First-principles data

We ran r²SCAN on TiNbO₄ (space group Cmmm, orthorhombic) (-1.5% [100] uniaxial strain) and found that its density of states N(E) averaged over approximately EF ± 0.2 eV is 0.575 states/eV per atom, its elastic strain energy is 3.667 meV atom⁻¹ and its uniaxial stress (tension positive) is -7.089 GPa.

When Hf₂RuNi (space group P4/mmm, tetragonal) is calculated with r²SCAN, the density of states N(E) averaged over approximately EF ± 0.2 eV is 0.649 states/eV per atom.

We ran GGA-PBEsol on Hg₃Sb (space group Pmmm, orthorhombic) and found that its density of states N(E) averaged over approximately EF ± 0.2 eV is 0.382 states/eV per atom and its mean Fermi velocity ⟨vF⟩ is 10.87 10⁵ m/s.

We ran GGA-PBEsol on TiBiFe₂O₆ (space group R3, rhombohedral) (biaxially strained by +1% in the (0001) plane) and found that its density of states N(E) averaged over approximately EF ± 0.2 eV is 0.777 states/eV per atom, its largest atomic spin magnetic moment is 3.546 μ_B, its elastic strain energy is 1.656 meV atom⁻¹ and its mean in-plane stress (negative in compression) is 2.513 GPa.

We ran PBE+D3(BJ) on ReWS4 (space group Pm) (-1.5% uniaxial strain along [100]) and found that its density of states N(E) averaged over approximately EF ± 0.2 eV is 0.463 states/eV per atom, its elastic strain energy is 1.931 meV atom⁻¹ and its uniaxial stress (tension positive) is -2.464 GPa.

When InGaNSb (space group Cm, monoclinic) (lattice fixed to that of InAlNSb) is calculated with optB86b-vdW (remark: doubtful), the density of states N(E) averaged over approximately EF ± 0.2 eV is 0.237 states/eV per atom.

We ran RPBE on Ni₂GeSi (space group Pmn2₁, orthorhombic) and found that its density of states N(E) averaged over approximately EF ± 0.2 eV is 0.323 states/eV per atom.

When hcp Al (space group P6₃/mmc, hexagonal) is calculated with GGA-PBEsol, the density of states N(E) averaged over approximately EF ± 0.2 eV is 0.423 states/eV per atom and the mean Fermi velocity ⟨vF⟩ is 14.68 10⁵ m/s.

When calcite-type VBO₃ is calculated with PW91, the density of states N(E) averaged over approximately EF ± 0.2 eV is 0.390 states/eV per atom, the spin polarization ratio near the Fermi energy is 100 % and the largest atomic spin magnetic moment is 1.903 μ_B.

We ran PW91 on BaPd2P2 (space group I4/mmm) (started as I4/mmm) and found that its density of states N(E) averaged over approximately EF ± 0.2 eV is 0.398 states/eV per atom.

When Ta₂VC₃ (space group Immm, orthorhombic) is calculated with r²SCAN+rVV10, the density of states N(E) averaged over approximately EF ± 0.2 eV is 0.421 states/eV per atom.

When CuPt-ordered Ga2AsSb (space group R3m) (+1.5% uniaxial strain along [0001]) is calculated with LDA, the density of states N(E) averaged over approximately EF ± 0.2 eV is 0.033 states/eV per atom.

We ran PBE+D4 on C15 CaAl₂ (space group Fd3̄m, cubic) and found that its density of states N(E) averaged over approximately EF ± 0.2 eV is 0.447 states/eV per atom.

We ran LDA on fluorite-type LuH₂ (space group Fm3̄m, cubic) (biaxially strained by +0.75% in the (110) plane) and found that its density of states N(E) averaged over approximately EF ± 0.2 eV is 0.195 states/eV per atom, its mean Fermi velocity ⟨vF⟩ is 7.069 10⁵ m/s, its elastic strain energy is 0.734 meV atom⁻¹ and its mean in-plane stress (negative in compression) is 1.637 GPa.

When Pd2Ni2GeSi3 (space group Pm) is calculated with r²SCAN, the density of states N(E) averaged over approximately EF ± 0.2 eV is 0.305 states/eV per atom.

When Tc2Al (space group I4/mmm) is calculated with optB88-vdW, the density of states N(E) averaged over approximately EF ± 0.2 eV is 0.572 states/eV per atom and the mean Fermi velocity ⟨vF⟩ is 4.267 10⁵ m/s.